DFT results

A substitutional Co impurity at the B site in c-BAs was studied in r²SCAN with HSE06 band edges (remark: such peaks were too low in GaN; this method missed its lab check on levels), where its emission peak if radiative (electron capture at charge 0) equals 0.87 eV. cleavage of hydrogen from surface-bound CH$_3$N, with CH$_2$N and H both staying adsorbed, on CoSi$_2$(111) terminated by silicon was studied in optB88-vdW//rev-vdW-DF2 (remark: the same calculation in rev-vdW-DF2 missed its lab check), where its activation barrier from the adsorbed reactant equals 0.71 eV. Within r²SCAN-D4/SMD//B3LYP-D4, the aqueous cleavage of the In-O bond of In(OH)2(H2O)-OGa(OH)2(H2O) (a cluster model of an oxide of In, Ga, Zn or Sn, such as IGZO or ITO) by oxalic acid (3 further explicit waters, etchant at 1 mol/L, a path on which the metal first binds the new group) (remark: this method missed its lab check; includes the metal's uptake of water; the metal may hold too few waters; forms with a further bridge, which can be much lower, were left out) is found to have a Gibbs energy of the reactant complex relative to the separated reactants (25 °C) of -19.8 kJ/mol, a Gibbs energy of the first transition state relative to the separated reactants (In-O forms, 25 °C) of 0.6 kJ/mol, a Gibbs energy of the first intermediate relative to the separated reactants (with the bond whole and a new group other than water on the metal, 25 °C) of -56.8 kJ/mol, a Gibbs energy of the second intermediate relative to the separated reactants (with the bond whole and a new group other than water on the metal, 25 °C) of -115.5 kJ/mol, a Gibbs energy of the third transition state relative to the separated reactants (In-O breaks, 25 °C) of -46.3 kJ/mol and a Gibbs energy of the product complex relative to the separated reactants (25 °C) of -81.3 kJ/mol. S⁺ fragment ion production via e⁻ + SbS$_2$ → SbS + S⁺ + 2e⁻ in the gas phase was studied in PBE0-D3(BJ)//ωB97X-D3(BJ) (remark: not checked against measurements), where its thermochemical threshold energy at 0 K equals 12.97 eV. Within LAK on r²SCAN geometries, a Ga atom (bonded to 4 O; 3.29 Å from the defect) at an O vacancy holding one H (charge -1; as H on metal; the missing O was bonded to 1 In, 1 Ga and 1 Zn; nearest metals In at 1.6 Å, Ga at 1.7 Å, Zn at 2.5 Å, Zn at 2.7 Å and Ga at 3.7 Å) in amorphous form of InGaZnO$_4$ (remark: such values missed their lab check; a learned potential made the glass; metals trap two of the electrons, and in HSE06 such forms are almost never as stable as charge +1) is found to have a quadrupole coupling C_Q of ⁷¹Ga of 9.1 MHz. Within a collision-limit estimate on ωB97M(2)//PBE0-D3(BJ), the gas-phase reaction HfCpF3 → HfCpF2 + F (remark: not checked against measurements) is found to have a log10 of an upper bound on the high-pressure rate constant in s⁻¹ (200 °C) of -52.8, a log10 of an upper bound on the high-pressure rate constant in s⁻¹ (300 °C) of -40.4 and a log10 of an upper bound on the high-pressure rate constant in s⁻¹ (400 °C) of -31.7. Within PBE0-D3(BJ) on r²SCAN+rVV10 geometries, one Kr atom in C$_{96}$H$_{54}$ model of a-C:H at 36 at% H (at one cell's bottleneck, in a ring of 17 C atoms, centred 1.51 Å from the nearest atom of the undisturbed glass, closest contact Kr to H 2.21 Å) (remark: not checked against measurements; the glass is a bond-switching model) is found to have a barrier to permeation (highest point of the easiest path through the glass, relative to the free gas) of 3.15 eV and a barrier to diffusion (highest point of the easiest path through the glass, relative to the lowest site) of 3.02 eV. A surface Ru atom (bonded to 6 Al and 4 Ru, and to Cl and Al of the adsorbate; 0.1 Å above the adsorbate-free surface's top heavy atom; one of 2 alike) beside intact adsorbed AlMeCl2 on bare RuAl (110) substrate (coverage 1.00 per nm²) was studied in r²SCAN ΔSCF on r²SCAN+rVV10 geometries (remark: its lab check passed, but had no case like this; at best metastable, as a reacted form is lower), where its core-level Ru 3d5/2 binding-energy shift (relative to the substrate's own line) equals 0.14 eV, its initial-state part of the Ru 3d5/2 shift (relative to the substrate's own line) equals 0.21 eV and its final-state (screening) part of the Ru 3d5/2 shift (relative to the substrate's own line) equals -0.07 eV. the gas-phase dissociative electron attachment e⁻ + Hf(MeCp)2Me(OMe) → Hf(MeCp)2Me + OCH3⁻ was studied in B2GP-PLYP-D3(BJ)//ωB97X-D3(BJ) (remark: not checked against measurements), where its thermochemical threshold energy at 0 K equals 3.24 eV. Within optB88-vdW//rev-vdW-DF2, the elementary step (CH$_3$)$_3$CN* + O* → CH$_3$C(CH$_2$)(CH$_3$)N* + OH* on Mo(111) (remark: not checked against measurements) is found to have a reaction energy (each species adsorbed separately) of 0.49 eV. The reaction Si-N + HF → Si-F + H-N of one molecule with one Si-N bond in amorphous Si$_3$N$_4$ network (at one 1.75 Å bond picked as typical, with the attacked Si bonded to 4 N, and the leaving N to 3 Si at angles of 113° and 123° to the bond) was studied in r²SCAN+rVV10 (remark: this method missed its lab check on reaction energies; a learned potential made the glass; other bonds change too; the molecule splits at another bond first; the attacked bond doesn't fully break), where its free energy of reaction (each gas at 1 bar, 25 °C) equals 0.39 eV, its free energy of reaction (each gas at 1 bar, 400 °C) equals 1.01 eV and its free energy of reaction (each gas at 1 bar, 900 °C) equals 1.81 eV. the reaction CH3C(CH3)N* → CH3C(CH2)N* + H* on Al-terminated θ-CuAl2(001) was studied in RPBE//rev-vdW-DF2 (remark: not checked against measurements), where its reaction energy (each species adsorbed separately) equals 0.19 eV. The reaction HfCp2Cl2 → Hf(C5H5)Cl2* + C5H5* (HfCp2Cl2 = dichlorobis(cyclopentadienyl)hafnium) on clean (100) surface of TiN (1.16 nm² cell, gas at 10 Pa) was studied in transition-state theory on rev-vdW-DF2//r²SCAN+rVV10 (remark: this method missed its lab check on sticking probabilities; the path was followed in a higher electronic state), where its Arrhenius activation energy of the reaction from the adsorbed state (250 °C) equals 1.08 eV, its log10 of the rate constant of the reaction from the adsorbed state in s⁻¹ (250 °C) equals 2.2, its log10 of the reverse rate constant in s⁻¹ (250 °C) equals -6.6 and its log10 of the reaction probability per collision (250 °C) equals -6.0. Within B2GP-PLYP-D3(BJ)//ωB97X-D3(BJ), Cl⁺ fragment ion production via e⁻ + YCl$_2$ → YCl + Cl⁺ + 2e⁻ in the gas phase (remark: not checked against measurements) is found to have a thermochemical threshold energy at 0 K of 17.83 eV. the fifth transition state in the aqueous cleavage of the Si-O bond of SiF3-OSi(OH)3 (a cluster model of SiO2) by HF with H3PO4 (3 further explicit waters, etchant at 1 mol/L, its parts already together, associative path; at this point: Si-O breaks) was studied in ωB97M-V/SMD//B3LYP-D4, where its Si-O Wiberg bond order (bond to the leaving group) equals 0.13, its intrinsic atomic orbital charge on the central Si equals 2.02 e and its intrinsic atomic orbital charge on the leaving O equals -0.88 e. gaseous CH2F2 (name: difluoromethane) was studied in r²SCAN-D4//ωB97X-D3(BJ) (remark: this method's mean absolute error is over its lab check's limit), where its vertical ionization energy equals 12.66 eV.